Calculated properties

LDA gives the (110) surface of Zr₄NbPd₃ in P4/mmm (12.0-Å-thick slab) a work function of 3.61 eV. PBEsol predicts that the (001) surface of CeSbTe in P4/nmm (9.0-Å-thick slab) has a work function of 4.49 eV. SOGGA gives a 2D form of TaSn₂PtSe₈ in Pm (1-layer-thick film) a work function of 5.17 eV. r2SCAN+D3(BJ)-ATM predicts that the (010) surface of MoIr₅ in C2/m (3.8-Å-thick slab) has a work function of 5.37 eV.